{"formula": "NbSi2", "sg": "P6222", "case": "interstitial Au", "xc": "RPBE on r2SCAN geometries", "remark": "not checked against measurements", "Au defect formation energy (reference: elemental bulk Au) [eV]": 4.01}
{"formula": "TiSi2", "sg": "#63", "case": "Au replacing Si, most stable of the symmetry-inequivalent sites, chemical-potential limits from the pure elements or the onset of spontaneous vacancies, other compounds neglected", "xc": "PBEsol on r2SCAN geometries", "remark": "not checked against measurements", "dissolution energy of Au from bulk Au (Ti-rich) [eV]": -0.69, "dissolution energy of Au from bulk Au (Si-rich) [eV]": 0.32}
{"formula": "Ta5N6", "sg": "P63/mcm", "case": "interstitial La", "xc": "DFT (r2SCAN)", "remark": "not checked against measurements; the ideal crystal is unstable in this method", "La defect formation energy (reference: elemental bulk La) [eV]": 2.44}
{"formula": "TaSi2", "sg": "P6222", "case": "S trapped at a vacancy of Si, S next to 5 Ta and 7 Si, including the vacancy's formation, S taken from S2 gas, removed Si referred to the pure element", "xc": "DFT (r2SCAN)", "remark": "not checked against measurements", "solution energy without ZPE correction [eV]": 0.38, "solution energy E_sol including zero-point energy [eV]": 0.41}
{"formula": "an extra Ni atom in amorphous HfSiO4", "case": "charge +1, Fermi level at mid-gap, mean over cells' lowest sites", "xc": "DD-PBE0 on r2SCAN geometries", "remark": "not checked against measurements; a learned potential made the glass", "solution energy (atomic Ni reference) [eV]": -3.27}
{"formula": "an extra W atom in amorphous Ni50Zr50", "case": "relaxed from the largest voids, mean over sites", "xc": "DFT (r2SCAN)", "remark": "not checked against measurements; a learned potential made the glass", "solution energy with respect to elemental bulk W [eV]": 1.19, "dissolution energy at the saddle point of the lowest-barrier hop, relative to bulk W [eV]": 2.43}
{"formula": "TiSi", "sg": "Pnma", "case": "V on Ti's site", "xc": "optB86b-vdW on r2SCAN geometries", "remark": "not checked against measurements", "dissolution energy of V with elemental bulk V and Ti as reference states [eV]": 0.86}
{"formula": "added Ca atom in a-Al3O3N", "case": "charge q = +2, EF − E_VBM = Eg/2, mean of the per-cell minimum-energy sites", "xc": "HSE06 on r2SCAN geometries", "remark": "not checked against measurements; a learned potential made the glass; the glass settled further in some cells", "solution energy (atomic Ca reference) [eV]": -3.84}
{"formula": "Ta2C", "sg": "#164", "case": "Au replacing Ta, chemical potentials bounded by the elemental phases or spontaneous vacancy formation, competing compounds not considered", "xc": "DFT (r2SCAN)", "remark": "not checked against measurements", "dissolution energy of Au from bulk Au (Ta-rich) [eV]": 3.61, "dissolution energy of Au from bulk Au (C-rich) [eV]": 2.51}
{"formula": "ZrSi2", "sg": "#63", "case": "Co replacing Si, most stable of the symmetry-inequivalent sites, chemical-potential limits from the pure elements or the onset of spontaneous vacancies, other compounds neglected", "xc": "DFT (r2SCAN)", "remark": "not checked against measurements", "dissolution energy of Co from bulk Co (Zr-rich) [eV]": -0.13, "dissolution energy of Co from bulk Co (Si-rich) [eV]": 0.66}
{"formula": "Ti2AlC", "sg": "#194", "case": "Sb replacing Ti", "xc": "optB86b-vdW on r2SCAN geometries", "remark": "not checked against measurements", "dissolution energy of Sb with elemental bulk Sb and Ti as reference states [eV]": 4.09}
{"formula": "ZrSiO4 in the amorphous state", "case": "one Ne atom, guest in the most stable position of one cell, its centre 2.48 Å from the nearest atom of the empty glass, nearest guest–host pair Ne–O at 2.60 Å", "xc": "rev-vdW-DF2 on r2SCAN+rVV10 geometries", "remark": "not checked against measurements; a learned potential made the glass", "dissolution energy (referenced to the free gas, negative if favorable) [eV]": 0.12}
{"formula": "IrSi", "sg": "#62", "case": "Ga replacing Ir", "xc": "RPBE on r2SCAN geometries", "remark": "not checked against measurements", "dissolution energy of Ga with elemental bulk Ga and Ir as reference states [eV]": 1.10}
{"formula": "V2N", "sg": "#162", "case": "Fe replacing N, energetically preferred site among the inequivalent ones", "xc": "DFT (r2SCAN)", "remark": "not checked against measurements", "E_sol(Fe) vs. bulk Fe and N2 [eV]": 5.98}
{"formula": "one additional Ni atom in an H-free amorphous SiOC network with 9% C", "case": "charge q = +1, EF − E_VBM = Eg/2, mean of the per-cell minimum-energy sites", "xc": "PBEsol on r2SCAN geometries", "remark": "not checked against measurements; the glass is a bond-switching model", "solution energy with respect to elemental bulk Ni [eV]": 2.86, "solution energy (atomic Ni reference) [eV]": -2.60}
{"formula": "NbAl3", "sg": "I4/mmm", "case": "He trapped at a vacancy of Nb, He next to 12 Al, including the vacancy's formation, He taken from He gas, removed Nb referred to the pure element", "xc": "PBEsol on rescaled r2SCAN geometries", "remark": "not checked against measurements", "solution energy without ZPE correction [eV]": 3.36, "solution energy E_sol with r²SCAN ZPE [eV]": 3.44}
{"formula": "RhSi", "sg": "#62", "case": "Cu interstitial", "xc": "optB86b-vdW on r2SCAN geometries", "remark": "not checked against measurements", "Cu defect formation energy (reference: elemental bulk Cu) [eV]": 1.91}
{"formula": "Zr", "sg": "#194", "case": "Os substitutional", "xc": "optB86b-vdW on r2SCAN geometries", "remark": "not checked against measurements", "Os defect formation energy (reference: elemental bulk Os) [eV]": 0.30}
{"formula": "TaB2", "sg": "#191", "case": "W replacing Ta", "xc": "DFT (r2SCAN)", "remark": "not checked against measurements; the ideal crystal is unstable in this method", "dissolution energy of W with elemental bulk W and Ta as reference states [eV]": 1.93}
{"formula": "Ni3Al", "sg": "#221", "case": "S at a vacancy trap on the Ni sublattice, S adjacent to 8 Ni and 4 Al, including the cost of creating the Ni vacancy, relative to gas-phase S2 and pure nickel", "xc": "PBEsol on rescaled r2SCAN geometries", "remark": "not checked against measurements; run without spin, though r2SCAN would give the crystal moments", "solution energy without ZPE correction [eV]": -0.77, "solution energy E_sol with r²SCAN ZPE [eV]": -0.76}
{"formula": "an extra Ni atom in amorphous Zr2Al2O7", "case": "charge +3, Fermi level at mid-gap, mean over cells' lowest sites", "xc": "r2SCAN+rVV10 on r2SCAN geometries", "remark": "not checked against measurements; a learned potential made the glass", "solution energy with respect to elemental bulk Ni [eV]": 2.28, "solution energy (atomic Ni reference) [eV]": -2.56}
{"formula": "TiC", "sg": "#225", "case": "Fe interstitial", "xc": "RPBE on r2SCAN geometries", "remark": "not checked against measurements", "Fe defect formation energy (reference: elemental bulk Fe) [eV]": 5.60}
{"formula": "an extra Zr atom in hydrogenated amorphous silicon nitride (SiN:H) with 20% H", "case": "charge +4, Fermi level at mid-gap, mean over cells' lowest sites", "xc": "PBEsol on r2SCAN geometries", "remark": "not checked against measurements; the glass is a bond-switching model", "solution energy with respect to elemental bulk Zr [eV]": 3.78, "solution energy (atomic Zr reference) [eV]": -3.01}
{"formula": "RhAl", "sg": "#221", "case": "Pd replacing Al, chemical potentials bounded by the elemental phases or spontaneous vacancy formation, competing compounds not considered", "xc": "optB86b-vdW on r2SCAN geometries", "remark": "not checked against measurements; may not be converged with the cell's size", "dissolution energy of Pd from bulk Pd (Rh-rich) [eV]": -0.24, "dissolution energy of Pd from bulk Pd (Al-rich) [eV]": 1.49}